{"compound": "Mg3Al2O6", "space_group": "R3m", "method": "r²SCAN+D3(BJ)-ATM", "hole mass (harmonic mean over directions) [m_e]": 2.953}
{"compound": "Rb2CaMgF6", "space_group": "#225", "method": "r²SCAN+D3(BJ)", "remark": "doubtful", "hole mass (harmonic mean over directions) [m_e]": 3.288}
{"compound": "ordered HgPbTe0.5Se1.5", "space_group": "#42", "method": "SCAN", "remark": "doubtful: the gap is so narrow that the bands may be inverted", "hole mass (harmonic mean over directions) [m_e]": 0.798}
{"compound": "La4Lu2O9", "space_group": "#156", "method": "r²SCAN", "remark": "doubtful", "hole mass (harmonic mean over directions) [m_e]": 6.181}
{"compound": "KBiSn2O6", "space_group": "#99", "method": "GGA-PBEsol", "remark": "doubtful", "hole mass (harmonic mean over directions) [m_e]": 1.855}
{"compound": "As2S2Te", "space_group": "#160", "method": "LDA", "hole mass (harmonic mean over directions) [m_e]": 0.263}
{"compound": "NaScCdCl6", "space_group": "#143", "method": "r²SCAN+SOC", "remark": "doubtful", "hole mass (harmonic mean over directions) [m_e]": 1.841}
{"compound": "RbNaTeI6", "space_group": "#149", "method": "HSE", "remark": "doubtful", "hole mass (harmonic mean over directions) [m_e]": 5.008}
{"compound": "SrPbTi2O6", "space_group": "Pmm2", "method": "r²SCAN", "remark": "doubtful", "hole mass (harmonic mean over directions) [m_e]": 1.014}
{"compound": "Ag2ZnSiSe4", "space_group": "Pc", "method": "r²SCAN", "remark": "doubtful", "hole mass (harmonic mean over directions) [m_e]": 0.710}
{"compound": "Mg2LiInS4", "space_group": "#121", "method": "GGA-PBEsol", "hole mass (harmonic mean over directions) [m_e]": 0.631, "shear modulus (Hill average) [GPa]": 17.02, "Young's modulus (Hill average) [GPa]": 45.60, "elastic constant C11 [GPa]": 58.56, "elastic constant C12 [GPa]": 39.78}
{"compound": "TiSn3S6Se2", "space_group": "#166", "method": "r²SCAN", "hole mass (harmonic mean over directions) [m_e]": 0.810}